DFT results

elementary step BH$_2$OC(CH$_3$)(CHC(CH$_3$)(O))(ads) → acac(ads) + BH$_2$(ads) on the Mo(321) surface, acac: acetylacetonate | harmonic transition-state theory on optB88-vdW//rev-vdW-DF2 (remark: the same calculation in rev-vdW-DF2 missed its lab check on barriers) | log10 of the forward rate constant in s⁻¹ (200 °C) 8.4 | log10 of the forward rate constant in s⁻¹ (300 °C) 9.2 | log10 of the forward rate constant in s⁻¹ (400 °C) 9.8 | log10 of the backward rate constant in s⁻¹ (300 °C, per site at unit coverages) 1.6 | log10 of the reaction probability per collision from the gas (300 °C) 0.0
dissociation of adsorbed CH2CNHC into adsorbed CH2CNC and H on Ru(0001) | harmonic transition-state theory on r2SCAN+rVV10//rev-vdW-DF2 (remark: the same calculation in rev-vdW-DF2 missed its lab check on barriers) | log10 of the forward rate constant in s⁻¹ (200 °C) 1.2 | log10 of the forward rate constant in s⁻¹ (300 °C) 3.3 | log10 of the forward rate constant in s⁻¹ (400 °C) 4.8 | log10 of the backward rate constant in s⁻¹ (300 °C, per site at unit coverages) 1.8
the reaction Rh(CH2CHCH2)(CO)2* → Rh(CH2CHCH)(CO)2* + H* on Rh(111) | harmonic transition-state theory on optB88-vdW//rev-vdW-DF2 (remark: the same calculation in rev-vdW-DF2 missed its lab check on barriers) | log10 of the forward rate constant in s⁻¹ (200 °C) 4.6 | log10 of the forward rate constant in s⁻¹ (300 °C) 5.9 | log10 of the forward rate constant in s⁻¹ (400 °C) 6.8 | log10 of the backward rate constant in s⁻¹ (300 °C, per site at unit coverages) 5.1 | log10 of the reaction probability per collision from the gas (300 °C) 0.0